NiAg8In5 (Amm2)
functional: r²SCAN
remark: doubtful: the k-mesh, or the interpolation on it, may be too coarse
lattice constant a: 4.626 Å
lattice constant b: 3.082 Å
lattice constant c: 36.47 Å

Mg4IrZn (I4/mcm), Pt-for-Ir substitution, 1/8 substitution
functional: r²SCAN
lattice constant a: 6.446 Å
lattice constant c: 11.04 Å
mean distance from the doped site to its 10 nearest neighbours: 2.723 Å
change in volume per atom: 0.241 %

L12 TiCo3 (Pm-3m)
functional: PBEsol
lattice constant a: 3.542 Å
experimental value: a = 3.613 Å (cubic)

Zn3S2Se (P63mc), Ga substituting for Zn (next to 3 S and 1 Se), 1 in 24
functional: r²SCAN
lattice constant a: 3.884 Å
lattice constant c: 19.11 Å
mean distance from the doped site to its 4 nearest neighbours: 2.467 Å
change in volume per atom: 0.914 %